Calculated properties

Formula  Symmetry  Functional  ρ_calc [g/cm^3]  E_compound − E_competing phases [meV/atom]  Cohesion energy [eV atom⁻¹]  D(E_F) [per eV per atom]
tetragonal CsFePd₃As₂  I4/mmm  r²SCAN  7.13  82  3.70  0.54